Simulation summary

* SnF₂ [No. 136]: MACE-MPA-0 (machine-learned potential) (remark: doubtful) energy relative to the P212121 structure 91.38 meV/atom
* fluorite-type SiO₂: PET-OMAD-S (machine-learned potential) energy relative to the P212121 structure 1127 meV/atom